With ωB97M-V//ωB97X-D3(BJ), we obtain for gas-phase cleavage of the S⁺–Cl bond in SCl⁺ to give S⁺ and Cl (remark: not checked against measurements) a dissociation energy at 0 K of 3.81 eV. With ωB97M-V//ωB97X-D3(BJ), we obtain for the gas-phase dissociation TeHPh⁺ → TeH + Ph⁺ (remark: not checked against measurements) a dissociation energy at 0 K of 2.84 eV. Calculations on the gas-phase dissociation MgCl(NHMe)⁻ → MgCl⁻ + NHMe with ωB97M-V//ωB97X-D3(BJ) (remark: not checked against measurements) yield a dissociation energy at 0 K of 2.12 eV. Calculations on the gas-phase dissociation Ru(acac)⁻ → Ru⁻ + acac (acac: acetylacetonato) with ωB97M-V//ωB97X-D3(BJ) (remark: not checked against measurements; an atom's spin-orbit lowering may be too small) yield a dissociation energy at 0 K of 3.06 eV. With ωB97M-V//ωB97X-D3(BJ), we obtain for the gas-phase dissociation SnCl2(NMe3)⁻ (in loosely held pieces) → SnCl(NMe3) + Cl⁻ (remark: not checked against measurements) a dissociation energy at 0 K of 1.27 eV. Calculations on the gas-phase dissociation BCl3(NHMe2)⁺ (in loosely held pieces) → BCl2(NHMe2) + Cl⁺ with ωB97M-V//ωB97X-D3(BJ) (remark: not checked against measurements) yield a dissociation energy at 0 K of 8.87 eV. Calculations on the gas-phase dissociation Sn(allyl)2⁺ (rearranged) → Sn(allyl)⁺ + allyl with ωB97M-V//ωB97X-D3(BJ) (remark: not checked against measurements) yield a dissociation energy at 0 K of 0.98 eV. Calculations on the gas-phase dissociation SiF3(NMe2)⁺ → SiF2(NMe2)⁺ + F with ωB97M-V//ωB97X-D3(BJ) (remark: not checked against measurements) yield a dissociation energy at 0 K of 5.06 eV. Calculations on the gas-phase dissociation ClF⁺ → Cl⁺ + F with ωB97M-V//ωB97X-D3(BJ) (remark: not checked against measurements) yield a dissociation energy at 0 K of 3.13 eV. With ωB97M-V//ωB97X-D3(BJ), we obtain for the gas-phase dissociation dmae⁺ (rearranged) → (CH3)2NCH2CH2⁺ (rearranged) + O (parent molecule: 2-dimethylaminoethoxyl radical) (remark: not checked against measurements) a dissociation energy at 0 K of 3.86 eV. With ωB97M-V//ωB97X-D3(BJ), we obtain for loss of NO from gas-phase Co(CO)(NO)⁺ to form Co(CO)⁺ (remark: not checked against measurements; unsure, as CCSD(T) disagrees; spin-contaminated) a dissociation energy at 0 K of 1.31 eV. Calculations on the gas-phase dissociation AsH2Me⁺ → AsHMe + H⁺ with ωB97M-V//ωB97X-D3(BJ) (remark: not checked against measurements) yield a dissociation energy at 0 K of 7.55 eV.